Simulation summary

CuAl2 in I4/mcm, randomly placed Ir atoms on Cu sites, Cu-site fraction 36%, overall site fraction 11.9/100 by r²SCAN on PBEsol geometries -> density of states at the Fermi level 0.37 states/(eV atom)
a free-standing (0001) film of 7 cation layers cut from α (corundum, R-3c) Al2O3, indexed on a 4.8 × 4.8 × 13.0 Å cell, 2×2 cell, bare, doped with 1 La for Al per 78 Å² cell, dopants in the second cation layer by PBEsol on r²SCAN+rVV10 geometries (remark: not checked against measurements) -> solution energy (taking up hexagonal La2O3 and giving off corundum) 2.765 eV per La, change on doping in the vacuum-level step (face near the dopants minus far face) -0.98 eV
InGaZnO4 in non-crystalline form, reaction Ga-O + HBr → Ga-Br + H-O of one molecule with one Ga-O bond, attack at Ga with 4 O nearest neighbors, breaking a typical 1.84 Å bond to O, which has 2 Ga and 1 Zn neighbors and bond angles of 115° and 122° with that bond by PBE0-D3(BJ) on r²SCAN+rVV10 geometries (remark: a learned potential made the glass) -> computed gap of the cell at Γ (before the molecule comes) 3.34 eV
[CuI2(H2O)2]⁻ anion in water, tetrahedral configuration, multiplicity 1 by ωB97M-V/SMD//B3LYP-D4 with 12 explicit outer waters -> total intrinsic atomic orbital charge on the outer waters -0.08 e
(0001)-oriented β-Si3N4 with surface concentrations of 6.0 × 10¹⁴ NH2/cm² and 6.0 × 10¹⁴ NH/cm², W atom (in Cl3H3N2W; bonded to N and 3 Cl, and to N of the surface) of the adsorbed product of the step N-WCl4* + N2H4 → N-WCl3(NHNH2)* + HCl (earlier: WCl5 binds at N-H and loses Cl as HCl), surface coverage 0.67 nm⁻² by HSE06 ΔSCF on r²SCAN+rVV10 geometries (remark: not checked against measurements; the product may have lower forms; about the mean of a spin-split line; less sure for a transition metal in a compound) -> core-level W 4f7/2 binding-energy shift (relative to W bonded to 6 F in gaseous WF6) -9.18 eV
lithium- and boron-codoped wurtzite ZnO, with 4.17% and 4.17% of cation sites occupied, respectively, zero pressure, single Zn44Li2B2O48 SQS realization, uniform (no nucleation or domain walls) switching through the layered hexagonal structure by LDA (remark: the same calculation in r2SCAN+rVV10 missed its lab check; real films switch at far lower fields) -> intrinsic coercive field from the path's steepest slope (forward) 23.4 MV/cm, intrinsic coercive field from the path's steepest slope (backward) 22.4 MV/cm
slab of Ge(111) whose top-layer atoms are each capped with one H, etch step (*Ge)Si(OH)3 + HCl(g) → *GeH + SiCl(OH)3(g) (HCl breaking the last Si-Ge back bond), supercell cross-section 1.25 nm² by r²SCAN+rVV10 (remark: its k-points omit Γ, so the gap may be too wide) -> computed gap of the thin slab with its surface states (before the step) 1.49 eV, computed gap of the thin slab with its surface states (at the transition state) 1.49 eV, computed gap of the thin slab with its surface states (after the step, with any gaseous product gone) 1.49 eV
the first intermediate in the aqueous cleavage of the Si-N bond of Si(NH2)2(OH)-NHSiH3 (a cluster model of silicon nitride) by HF2⁻, 1 further explicit water, etchant at 1 mol/L, associative path; at this point: adduct by ωB97M-V/SMD//B3LYP-D4 -> Si-N Wiberg bond order (bond to the leaving group) 0.75, intrinsic atomic orbital charge on the central Si 1.80 e, intrinsic atomic orbital charge on the leaving N -1.19 e, Si-F Wiberg bond order (new bond) 0.47
SiH2I adsorbed on Si-terminated tetragonal WSi2(112) precovered with 14.5 F per nm², 1.24 nm² cell by r²SCAN+rVV10//rev-vdW-DF2 (remark: the same calculation in rev-vdW-DF2 missed its lab check on clean surfaces; the surface itself rearranges; the layer rearranges into a lower form than its reference; an adsorbed state may be short-lived; the layer has a lower arrangement that the search missed; may include a further rebuilding of the surface) -> change in adsorption energy from the clean surface (positive if weaker) 1.27 eV
stepped Pt(100) surface with a single Co adatom at a close-packed step by transition-state theory on r²SCAN+rVV10 (remark: this method missed its lab check on barriers; the prefactor is assumed, and may be tenfold off) -> rate per path of descending the step by exchange (25 °C) 0.038 s⁻¹, rate per path of descending the step by exchange (100 °C) 26 s⁻¹, rate per path of descending the step by exchange (250 °C) 44000 s⁻¹, rate per path of descending the step by exchange (400 °C) 2.7e+06 s⁻¹
single chlorine atom on a pristine suspended single-layer 1H-WSe2 membrane by r²SCAN+rVV10 (remark: r2SCAN+rVV10 missed the one such barrier measured; bonds of the sheet break open; new bonds form within the sheet; the atom probably desorbs more easily than it passes) -> barrier to pass through the sheet from where it lands 6.69 eV
single Cl-for-O substitution in an amorphous oxide with cation composition In:Ga:Zn = 2:3:1, nearest neighbors of the original O atom: Ga (1.86 Å), Zn (2.05 Å), In (2.10 Å), In (2.30 Å) by HISS (remark: a learned potential made the glass; not checked against measurements; one site in one model) -> Fermi level, counted upwards from the conduction band minimum, at which the ion takes two electrons and parts into a neutral O vacancy and a distant ion (charge +1) 0.03 eV
GaN(10-10), with one NH2 on each top Ga and one H on each top N, surface Ga atom (bonded to 3 N, and to O of the adsorbate; 1.8 Å below the adsorbate-free surface's top heavy atom) beside reacted atomic O (turned into H2NO (with NH2 from the slab, on Ga)), coverage 1.01 per nm² by PBEsol ΔSCF on r²SCAN+rVV10 geometries (remark: its lab check passed, but had no case like this; other products may be lower) -> core-level Ga 2p3/2 binding-energy shift (relative to the substrate's own line) 0.19 eV
EtOH adsorbed on Si(100)-(2×1), with one Br on each dimer atom, non-dissociative adsorption, θ = 0.85 nm⁻² by r²SCAN+rVV10 -> net Bader charge on the adsorbate -0.01 e, vacuum level shift on adsorption -0.02 eV
Hf(NEtMe)4 adsorbed on fluorinated rutile SnO2(110), with 4.7 terminal F and 4.7 bridging F per nm², coverage 0.58 per nm², reacted: its Hf on 2 F, rearranged, and in the adsorbate 1 N-N bond formed by rev-vdW-DF2//r²SCAN+rVV10 (remark: not checked against measurements; electrons probably enter the slab's conduction band, so it's sensitive to the cell and method; depends on the slab's thickness; other products may be lower) -> reactive adsorption energy from the gas (negative if exothermic) -3.92 eV
bare Co(0001) surface, ordered monolayer of the phosphonic acid C12H11O3P (R-PO(OH)2 → RPO3H* + ½ H2, R = biphenyl-4-yl), 2-molecule cell, 4.76 molecules/nm² by BEEF-vdW on rev-vdW-DF2 geometries (remark: this kind of calculation missed its lab check; such changes were mostly too negative) -> change in work function on coating -2.42 eV
the reaction Co(CO)3(NO)* → Co(CO)3* + NO* on Al/Co-terminated CoAl(110) precovered with 3.3 C2H5 per nm², 0.91 nm² cell by rev-vdW-DF2 (remark: this method missed its lab check on clean surfaces' barriers; the barrier may be too high, as the path starts above the reactants' lowest state; the program warned about an electronic state) -> activation barrier from the adsorbed reactant 0.80 eV, energy of the transition state relative to the gas-phase reactant -2.28 eV
HCOOH* → CHOH* + O* step on iridium(111) carrying 2.5 preadsorbed N,N'-dimethylacetamidinate (Me-amd) ligands per nm², 1.61 nm² cell, Me-amd: N,N'-dimethylacetamidinate by RPBE//rev-vdW-DF2 (remark: it binds differently on the clean surface; the clean surface's cell may differ in width) -> energy of the transition state less that on the clean surface, both relative to the gas 0.31 eV
transition state of the gas-phase reaction MoH2Cp2 + Si(NH2)4 → MoH2(NH2)Cp + Si(NH2)3(cyclo[CHCHCHCHCH]), singlet path; second reactant: a molecular model of an amino group; surface modeled: silicon nitride by ωB97X-D3(BJ) (remark: another of the model's groups binds in the highest saddle, which may lie too low) -> Si-C distance (forming bond) 2.08 Å, Si-C Mayer bond order (forming bond) 0.74
NiAl in Pm-3m, Si diffusion via vacancies, from Si_Ni plus V_Ni, ground-state pair has Si moved to the Al sublattice, rich-limit chemical potentials from the elements or vanishing vacancy formation energy, competing compounds neglected by RPBE on r²SCAN geometries (remark: the same calculation in r2SCAN missed its lab check; an upper bound; diffusion in real samples may be far faster) -> activation energy of diffusion with equilibrium vacancies (Ni-rich) 2.74 eV, activation energy of diffusion with equilibrium vacancies (Al-rich) 1.70 eV
baddeleyite-type HfO2, complex of a Si substitutional on Hf and a Si substitutional on Hf (Si(Hf)–Si(Hf)), charge +1, spin 1/2, about C1 symmetry, nucleus: Hf with 7 O at 2.03 to 2.27 Å, 3.39 Å from the atom with the most spin by DD-PBE0 on HSE06 geometries -> net spin on the atom (in its Voronoi cell) -0.001 electrons
amorphous SiO2 with 1.4 × 10¹⁴ free OH groups/cm², etch step (*O)2Si(OH)2 + H2O(g) → (*O)Si(OH)3 + *OH (H2O breaking the Si-O back bond; once the site has reacted with 1 H2O), initial d(Si-O) = 1.61, 1.63, 1.63, 1.64 Å at the reacting Si, 1.61 Å bond broken, cell area 1.45 nm² by r²SCAN+rVV10 (remark: one patch of a glass that a learned potential made; one site of one small amorphous model; the surface is metastable, as it has a lower form; charges from the smooth valence density) -> total Bader charge of the atoms that came from the gas (with the products adsorbed) -0.14 e
GaP, complex of a Cd substitutional on Ga and a Mg substitutional on Ga (Cd(Ga)–Mg(Ga)), charge -1, spin 1/2, about Cs symmetry, nucleus: P with 3 Ga at 2.33 to 2.35 Å and 1 Mg at 2.48 Å, 3.89 Å from the atom with the most spin by r²SCAN on HSE06 geometries -> net spin on the atom (in its Voronoi cell) 0.073 electrons
TS for the homogeneous vapor-phase exchange of ligands that converts Hf(CH3O)4 and SiH2Cl2 into Hf(CH3O)3Cl and SiH2ClOCH3, reaction step 2 of 2 on the singlet potential energy surface by ωB97X-D3(BJ) -> Hf-O distance (bond that the reaction breaks) 2.18 Å, Hf-O Mayer bond order (bond that the reaction breaks) 0.43, Si-Cl distance (bond that the reaction breaks) 2.30 Å, Si-Cl Mayer bond order (bond that the reaction breaks) 0.69, Hf-Cl distance (bond that the reaction forms) 2.58 Å, Hf-Cl Mayer bond order (bond that the reaction forms) 0.49